Simulation summary

r2SCAN gives Nd2Ti2O7 (space group P21) a mean Bader basin volume (Nd) of 15.9 Å³, a mean Bader basin volume (Ti) of 7.0 Å³ and a mean Bader basin volume (O) of 13.0 Å³. r2SCAN gives Ni5MgP (space group No. 123) a mean Bader basin volume (Mg) of 4.8 Å³, a mean Bader basin volume (Ni) of 12.9 Å³ and a mean Bader basin volume (P) of 12.3 Å³. r2SCAN+rVV10 predicts that BaP2 (space group No. 12) has a mean Bader basin volume (Ba) of 29.3 Å³ and a mean Bader basin volume (P) of 32.9 Å³. r2SCAN gives Al8Ca3 (space group No. 71) a mean Bader basin volume (Ca) of 15.0 Å³ and a mean Bader basin volume (Al) of 25.3 Å³. r2SCAN predicts that FeRhPd2 (space group P4mm) has a mean Bader basin volume (Fe) of 10.1 Å³, a mean Bader basin volume (Rh) of 15.5 Å³ and a mean Bader basin volume (Pd) of 15.7 Å³. r2SCAN+rVV10 gives AcLaK2Te4 (space group No. 10) a mean Bader basin volume (K) of 22.8 Å³, a mean Bader basin volume (La) of 24.1 Å³, a mean Bader basin volume (Ac) of 27.5 Å³ and a mean Bader basin volume (Te) of 54.9 Å³. r2SCAN+rVV10 predicts that SnTl2As2Se6 (space group No. 147) has a mean Bader basin volume (Tl) of 30.2 Å³, a mean Bader basin volume (Sn) of 17.3 Å³, a mean Bader basin volume (As) of 21.9 Å³ and a mean Bader basin volume (Se) of 31.6 Å³. r2SCAN gives Cr4RuRh (space group F-43m) a mean Bader basin volume (Cr) of 10.0 Å³, a mean Bader basin volume (Ru) of 16.5 Å³ and a mean Bader basin volume (Rh) of 16.4 Å³. r2SCAN+rVV10 gives alumohydrocalcite (CaAl2(CO3)2(OH)4·4H2O) a mean Bader basin volume (Ca) of 11.6 Å³, a mean Bader basin volume (Al) of 3.1 Å³, a mean Bader basin volume (H) of 1.6 Å³, a mean Bader basin volume (C) of 3.1 Å³ and a mean Bader basin volume (O) of 15.0 Å³. r2SCAN predicts that InZnAgY (space group No. 216) has a mean Bader basin volume (Y) of 15.8 Å³, a mean Bader basin volume (Ag) of 22.9 Å³, a mean Bader basin volume (Zn) of 19.8 Å³ and a mean Bader basin volume (In) of 23.0 Å³. r2SCAN gives IrBa2Si (space group No. 164) a mean Bader basin volume (Ba) of 30.2 Å³, a mean Bader basin volume (Ir) of 37.1 Å³ and a mean Bader basin volume (Si) of 26.1 Å³. r2SCAN gives Cu3Zr2Mg (space group No. 164) a mean Bader basin volume (Mg) of 5.8 Å³, a mean Bader basin volume (Zr) of 15.6 Å³ and a mean Bader basin volume (Cu) of 20.7 Å³.